{"compound": "ordered BiSb₁.₅P₁.₅", "space_group": "P1̄", "method": "r2SCAN+rVV10", "density [g/cm³]": 6.35, "energy above competing phases [meV/atom]": 42, "cohesive energy [eV/atom]": 2.98, "states at Fermi level [per eV per atom]": 0.08}
{"compound": "Sn2SiO4", "space_group": "P2", "method": "r2SCAN+rVV10", "computed least direct gap [eV]": 0.21}
{"compound": "MoTcBr₇", "space_group": "P1̄", "method": "r2SCAN+rVV10", "volume [Å³/atom]": 31.5}
{"compound": "AgGeF₃", "space_group": "P2₁/c", "method": "DFT-r2SCAN", "volume [Å³/atom]": 17.2}
{"compound": "Na₂CN₂", "space_group": "C2/m", "system": "(001) face", "method": "DFT-r2SCAN", "surface energy [J/m2]": 0.41}
{"compound": "Y₂CuO₄", "space_group": "P2₁/c", "method": "DFT-HSE06", "magnetic moment [μB/atom]": 0.00}
{"compound": "ordered FeGa₁.₅Al₂.₅", "space_group": "Cm", "method": "DFT-r2SCAN", "largest atomic moment [μB]": 1.40, "lead of parallel spins over the best other order [meV per magnetic atom]": -12}
{"compound": "Ta₇Si", "space_group": "C2/m", "method": "DFT-r2SCAN", "magnetic moment [μB/atom]": 0.00}
{"compound": "Ir₂WTe₆", "space_group": "P2₁/m", "method": "r2SCAN+rVV10", "volume [Å³/atom]": 25.1}
{"compound": "MgTa₂N₄", "space_group": "Cc", "method": "DFT-r2SCAN", "volume [Å³/atom]": 12.2}
{"compound": "Pd₉Te", "space_group": "P4/nmm", "system": "double counting: fixed, bands: pbesol, kelvin: 600", "method": "PBEsol+DMFT at 600 K with a fixed double counting", "magnetic ions' share of the states at the poorer edge of the gap by DMFT, taken as 0 if there is no gap or a wide band sets it [%]": 0.00}
{"compound": "Fe₂Al", "space_group": "P3̄m1", "method": "DFT-PBEsol", "bulk modulus [GPa]": 169}
{"compound": "Ti8VCr3Sn4", "space_group": "P-43m", "method": "DFT-r2SCAN", "bulk modulus [GPa]": 110}
{"compound": "Zr₃TaOs₃Si₂", "space_group": "P6̄2m", "system": "(101̄1) face", "method": "DFT-r2SCAN", "surface energy [J/m2]": 2.59}
{"compound": "half-Heusler LiInGe", "system": "(110) face", "method": "DFT-r2SCAN", "surface energy [J/m2]": 0.70}
{"compound": "orthorhombic CrB", "system": "double counting: fixed, bands: r2scan, kelvin: 600", "lab value": "CrB (orthorhombic, Bf type, Cmcm): band gap 0 eV (metallic, no gap)", "method": "r2SCAN+DMFT at 600 K with a fixed double counting, paramagnetic", "paramagnet's gap by DMFT [eV]": 0.0, "mass enhancement by DMFT": 1.28, "electronic heat capacity coefficient γ by DMFT, per formula unit [mJ/(mol K²)]": 3.7, "paramagnet's largest lasting local moment along one axis by DMFT [μB]": 0.19, "largest instantaneous local moment along one axis by DMFT [μB]": 1.85}
{"compound": "alpha-NaFeO₂", "lab value": "NaFeO2 (phase not stated): density 4.05 g/cm³", "method": "r2SCAN+U+rVV10", "density [g/cm³]": 4.38, "energy above competing phases [meV/atom]": -72}
{"compound": "MgBeTe2", "space_group": "Pmn21", "method": "r2SCAN+rVV10", "formation energy [eV/atom]": -0.69}
{"compound": "CrAgGe2", "space_group": "Pbcm", "method": "DFT-r2SCAN", "remark": "the magnetic order is undecided", "largest atomic moment [μB]": 3.04, "magnetisation [T]": 0.00, "size of the spin polarisation at Fermi level [%]": 0.00}
{"compound": "AgCuZnGeTe4", "space_group": "I-4", "system": "(102) surface", "method": "r2SCAN+rVV10", "surface energy [J/m2]": 0.45}
{"compound": "YCrMoN₄", "space_group": "P1̄", "method": "DFT-r2SCAN", "magnetic moment [μB/atom]": 0.00}
{"compound": "tetragonal SrZrO₃", "space_group": "I4/mcm", "system": "(110) face", "method": "DFT-r2SCAN", "surface energy [J/m2]": 1.21}
{"compound": "RhZrTe₄", "space_group": "P2/m", "method": "r2SCAN+rVV10", "volume [Å³/atom]": 27.9}
{"compound": "Ga₂HfO₅", "space_group": "Cmc2₁", "method": "DFT-r2SCAN", "magnetic moment [μB/atom]": 0.00}
{"compound": "Te₂Se₂O₃", "space_group": "P1", "method": "r2SCAN+rVV10", "formation energy [eV/atom]": -0.69}
{"compound": "HfTi₂N₄", "space_group": "C2/m", "method": "DFT-r2SCAN", "formation energy [eV/atom]": -1.75}
{"compound": "FeRu", "space_group": "Pm-3m", "method": "DFT-r2SCAN", "magnetic moment [μB/atom]": 0.00}
{"compound": "SrCu₄O₃", "space_group": "I4₁/amd", "method": "DFT-r2SCAN", "density [g/cm³]": 6.11, "energy above competing phases [meV/atom]": 218, "cohesive energy [eV/atom]": 4.18, "states at Fermi level [per eV per atom]": 0.14}
{"compound": "Na₄Li₂Cu₄SiTe₇", "space_group": "C222₁", "system": "(110) face", "method": "DFT-r2SCAN", "surface energy [J/m2]": 0.28}
{"compound": "Ti₃CrC", "space_group": "Cmcm", "method": "DFT-r2SCAN", "magnetic moment [μB/atom]": 0.00}
{"compound": "Ga₃AlO₃", "space_group": "C2/m", "method": "DFT-r2SCAN", "density [g/cm³]": 5.29, "energy above competing phases [meV/atom]": 80, "cohesive energy [eV/atom]": 4.81, "states at Fermi level [per eV per atom]": 0.10}
{"compound": "Ni₂SnO₄", "space_group": "Cmmm", "method": "r2SCAN+U", "magnetic moment [μB/atom]": 0.00}